r²SCAN ΔSCF run on amorphous In-Ga-Zn oxide (In:Ga:Zn = 1:1:2), Ga atom (with a share of the trapped electrons; neighbours O at 1.82, 1.87 and 1.91 Å; nearest metal Ga at 2.54 Å; 1.75 Å from the defect) at an O vacancy (charge 0; the missing O was bonded to 2 Ga and 1 Zn; nearest metals Ga at 1.5 Å, Ga at 1.7 Å, Zn at 2.0 Å, Zn at 3.5 Å and Ga at 3.6 Å) (remark: not checked against measurements; a learned potential made the glass) finished: Ga 2p core-level binding energy shift relative to the Ga average in the defect-free film = -0.40 eV
r²SCAN ΔSCF run on amorphous oxide of In and Ga in the atomic ratio 1:2, Ga atom (with a share of the trapped electrons; neighbours O at 1.88, 1.88 and 1.89 Å; nearest metal In at 2.61 Å; 3.06 Å from the defect) at interstitial H (charge -1; as a hydroxyl; nearest metals Ga at 2.3 Å, In at 2.5 Å, In at 2.5 Å, In at 2.8 Å and Ga at 3.1 Å) (remark: not checked against measurements; a learned potential made the glass; metals trap two of the electrons, and in HSE06 such forms are almost never as stable as charge +1; includes a lasting rearrangement of the glass; without the cell's charged background, about 0.2 eV higher per unit of positive charge) finished: Ga 2p core-level binding energy shift relative to the Ga average in the defect-free film = -0.54 eV
LAK ΔSCF on r²SCAN geometries run on Ga₂O₃ in the amorphous state, Ga atom (with a share of the trapped electrons; neighbours O at 1.87, 1.89 and 1.92 Å; nearest metal Ga at 2.46 Å; 1.53 Å from the defect) at an O vacancy (charge 0; the missing O was bonded to 3 Ga; nearest metals Ga at 1.4 Å, Ga at 1.5 Å, Ga at 2.8 Å, Ga at 3.2 Å and Ga at 3.3 Å) (remark: not checked against measurements; a learned potential made the glass) finished: Ga 2p core-level binding energy shift relative to the Ga average in the defect-free film = -0.58 eV
r²SCAN ΔSCF run on cubic gallium(III) arsenide, Au substituting for Ga, charge -2, atom: Ga with 4 As at 2.41 to 2.47 Å, 4.0 Å from the defect (remark: such values missed their lab check, which had only other elements; one k-point can split like atoms by about 0.3 eV) finished: change in gallium 2p binding energy from its perfect-crystal value = -0.58 eV, initial-state contribution to the Ga 2p core-level shift relative to the perfect crystal = -0.55 eV, final-state contribution to the Ga 2p core-level shift relative to the perfect crystal = -0.03 eV
r²SCAN ΔSCF run on amorphous Ga-Zn oxide (Ga:Zn = 5:1), Ga atom (with a share of the trapped electrons; neighbours O at 1.89, 1.94 and 1.95 Å; nearest metal Ga at 2.49 Å; 2.39 Å from the defect) at interstitial H (charge -1; as a hydroxyl; nearest metals Ga at 2.4 Å, Ga at 2.5 Å, Ga at 2.6 Å, Ga at 2.6 Å and Ga at 2.9 Å) (remark: not checked against measurements; a learned potential made the glass; metals trap two of the electrons; includes a lasting rearrangement of the glass; without the cell's charged background, about 0.2 eV higher per unit of positive charge) finished: Ga 2p core-level binding energy shift relative to the Ga average in the defect-free film = -0.14 eV
LAK ΔSCF on r²SCAN geometries run on amorphous In-Ga-Zn oxide (In:Ga:Zn = 2:3:1), Ga atom (with a share of the trapped electrons; neighbours O at 1.88, 1.91 and 1.96 Å; nearest metal In at 2.65 Å; 3.05 Å from the defect) at interstitial H (charge -1; as a hydroxyl; nearest metals Ga at 2.4 Å, Zn at 2.6 Å, In at 2.8 Å, Ga at 3.0 Å and Ga at 3.1 Å) (remark: not checked against measurements; a learned potential made the glass; metals trap two of the electrons, and in HSE06 such forms are almost never as stable as charge +1; includes a lasting rearrangement of the glass; without the cell's charged background, about 0.2 eV higher per unit of positive charge) finished: Ga 2p core-level binding energy shift relative to the Ga average in the defect-free film = -0.35 eV
r²SCAN ΔSCF run on zinc-blende GaP (F-43m), Nb on Ga's site, charge +2, atom: Ga with 4 P at 2.35 to 2.43 Å, 3.9 Å from the defect (remark: such values missed their lab check, which had only other elements; one k-point can split like atoms by about 0.3 eV) finished: change in gallium 2p binding energy from its perfect-crystal value = 0.61 eV, initial-state contribution to the Ga 2p core-level shift relative to the perfect crystal = 0.65 eV, final-state contribution to the Ga 2p core-level shift relative to the perfect crystal = -0.04 eV
HSE06 ΔSCF run on amorphous Al₂O₃ film on amorphous In₃GaZn₂O₈, Ga atom (bonded to 5 O at 1.85 to 2.14 Å; 3.0 Å from the defect's centre; 6.2 Å into the amorphous In3GaZn2O8 from the interface) at an O vacancy (charge +2; 6.8 Å into the amorphous In3GaZn2O8 from the interface) in a stack (remark: atoms' shifts narrowly missed their lab check; one small model of the interface; includes a wider rearrangement of the stack; an unsure alignment) finished: Ga 2p CLS vs. mean BE inside defect-free a-In₃GaZn₂O₈ = 0.22 eV
HSE06 ΔSCF on r²SCAN geometries run on amorphous oxide of Ga and Zn in the atomic ratio 1:1, Ga atom (with a share of the trapped electrons; neighbours O at 1.94, 1.95 and 1.95 Å; nearest metal Zn at 2.35 Å; 2.52 Å from the defect) at interstitial H (charge -1; as a hydroxyl; nearest metals Ga at 2.5 Å, Zn at 2.6 Å, Zn at 2.7 Å, Ga at 2.7 Å and Ga at 3.6 Å) (remark: not checked against measurements; a learned potential made the glass; metals trap two of the electrons; includes a lasting rearrangement of the glass; without the cell's charged background, about 0.2 eV higher per unit of positive charge) finished: Ga 2p core-level binding energy shift relative to the Ga average in the defect-free film = -0.16 eV
HSE06 ΔSCF on r²SCAN geometries run on amorphous oxide of Ga and Zn in the atomic ratio 2:1, Ga atom (with a share of the trapped electrons; neighbours O at 1.86, 1.86 and 1.97 Å; nearest metal Ga at 2.57 Å; 1.44 Å from the defect) at an O vacancy (charge 0; the missing O was bonded to 2 Ga and 1 Zn; nearest metals Ga at 1.4 Å, Zn at 1.7 Å, Ga at 1.8 Å, Zn at 3.3 Å and Ga at 3.5 Å) (remark: not checked against measurements; a learned potential made the glass) finished: Ga 2p core-level binding energy shift relative to the Ga average in the defect-free film = -0.35 eV
LAK ΔSCF on r²SCAN geometries run on amorphous oxide of In and Ga in the atomic ratio 1:5, Ga atom (with a share of the trapped electrons; neighbours O at 1.91, 1.92 and 1.95 Å; nearest metal In at 2.66 Å; 1.57 Å from the defect) at an O vacancy holding one H (charge -1; as H on metal; the missing O was bonded to 1 In and 2 Ga; nearest metals Ga at 1.6 Å, In at 1.7 Å, Ga at 2.2 Å, Ga at 3.3 Å and In at 3.4 Å) (remark: not checked against measurements; a learned potential made the glass; metals trap two of the electrons, and in HSE06 such forms are almost never as stable as charge +1; includes a lasting rearrangement of the glass; without the cell's charged background, about 0.2 eV higher per unit of positive charge) finished: Ga 2p core-level binding energy shift relative to the Ga average in the defect-free film = -0.49 eV
HSE06 ΔSCF on r²SCAN geometries run on zinc-blende SiGe, O-Ga pair (Oᵢ–Ga_Si), an ordered alloy, charge -1, atom: Ga with 4 Ge at 2.39 to 2.42 Å, part of the defect (remark: such values missed their lab check, which had only other elements; one k-point can split like atoms by about 0.3 eV) finished: Ga 2p core-level binding energy shift relative to substitutional Ga on the Si site in charge state -1 = 0.03 eV
LAK ΔSCF on r²SCAN geometries run on amorphous 5:1:3 indium-gallium-zinc oxide, Ga atom (with a share of the trapped electrons; neighbours O at 1.88, 1.95 and 1.97 Å; nearest metal In at 2.64 Å; 4.63 Å from the defect) at interstitial H (charge -1; as a hydroxyl; nearest metals Zn at 2.6 Å, Zn at 2.6 Å, In at 2.6 Å, In at 2.6 Å and Ga at 2.7 Å) (remark: not checked against measurements; a learned potential made the glass; metals trap two of the electrons, and in HSE06 such forms are almost never as stable as charge +1; includes a lasting rearrangement of the glass; without the cell's charged background, about 0.2 eV higher per unit of positive charge) finished: Ga 2p core-level binding energy shift relative to the Ga average in the defect-free film = 0.04 eV
r²SCAN ΔSCF on HSE06 geometries run on SiO2 on GaN(1-100), Ga atom (bonded to 3 N at 1.97 to 2.07 Å and 1 Ga at 2.65 Å; 1.9 Å from the defect's centre; 4.5 Å into the GaN from the interface) (the higher in binding energy of 2 such) at an N vacancy (charge -1; 3.4 Å into the GaN from the interface) in a stack (remark: atoms' shifts narrowly missed their lab check; one small model of the interface) finished: Ga 2p XPS chemical shift relative to the average binding energy inside defect-free GaN = -0.88 eV
LAK ΔSCF on r²SCAN geometries run on amorphous In-Ga-Zn oxide (In:Ga:Zn = 1:2:1), Ga atom (neighbours O at 1.85, 1.89, 1.92, 2.03 and 2.30 Å; nearest metal Ga at 2.92 Å), defect-free, quenched sample 8 (remark: not checked against measurements; a learned potential made the glass) finished: Ga 2p core-level binding energy shift relative to the Ga average in the defect-free film = 0.31 eV
r²SCAN ΔSCF run on amorphous 1:4:1 indium-gallium-zinc oxide, Ga atom (with a share of the trapped electrons; neighbours O at 1.95, 2.01, 2.03 and 2.07 Å; nearest metal Ga at 2.54 Å; 1.68 Å from the defect) at an O vacancy (charge 0; the missing O was bonded to 2 Ga; nearest metals Ga at 1.7 Å, Ga at 1.7 Å, Zn at 2.7 Å, Ga at 2.9 Å and Zn at 3.1 Å) (remark: not checked against measurements; a learned potential made the glass) finished: Ga 2p core-level binding energy shift relative to the Ga average in the defect-free film = -0.25 eV